With PBEsol on HSE06 geometries, we obtain for Ga on Zr's site next to a vacancy of O in monoclinic ZrO2 [P21/c] (charge +2, spin 1/2, on the O site with 3 Zr at a mean 2.09 Å, about C1 symmetry, nucleus: Zr with 7 O at 2.04 to 2.30 Å, 4.47 Å from the atom with the most spin) a quadrupole coupling eQVzz/h of ⁹¹Zr of -24.8 MHz and a net spin on the atom (in its Voronoi cell) of 0.001 electrons.
Calculations on La on Al's site next to Zr on Al's site in alpha-Al2O3 [R-3c] (charge -1, spin 1, about C1 symmetry, nucleus: Zr with 6 O at 2.08 to 2.24 Å, part of the defect and with the most spin) with PBEsol on HSE06 geometries (remark: not checked against measurements) yield a quadrupole coupling eQVzz/h of ⁹¹Zr of -38.7 MHz.
With PBEsol on HSE06 geometries, we obtain for the hydrogen–lanthanum complex (H_i–La_Hf) in HfZrO4 [Pc] (polar orthorhombic phase, Hf and Zr in alternate (001) planes, charge -1, spin 1/2, about C1 symmetry, nucleus: Zr with 7 O at 2.07 to 2.30 Å, with the most spin) (remark: not checked against measurements; this charge is never the stable one) a quadrupole coupling eQVzz/h of ⁹¹Zr of 36.2 MHz.
Calculations on the zirconium–sulfur complex (Zr_Al–S_N) in AlN (charge +1, spin 1/2, about Cs symmetry, nucleus: Zr with 4 N at 2.04 to 2.42 Å and 1 S at 2.44 Å, part of the defect and with the most spin) with DD-PBE0 on HSE06 geometries (remark: not checked against measurements) yield a quadrupole coupling eQVzz/h of ⁹¹Zr of -24.2 MHz.